Task: estimate the HSE06 result for CaN6 (P21/m).
Answer: mean bond length at the Ca site for 9-fold coordination 2.689 angstrom